Simulation summary

An Al atom (bonded to 4 O at 1.81 to 1.95 Å and 1 N at 1.95 Å; 1.0 Å into the amorphous Al2O3 from the interface at the N face (000-1) of Al0.25Ga0.75N) in a stack of Al2O3 on Al0.25Ga0.75N(0001) was studied in r2SCAN ΔSCF on HSE06 geometries (remark: atoms' shifts narrowly missed their lab check; one small model of the interface; the glass has partly ordered; the frozen core made Al's shifts 12% off in test molecules; includes this model's interface dipole), where its core-level Al 2p binding-energy shift (relative to the mean line inside the Al0.25Ga0.75N) equals 1.31 eV.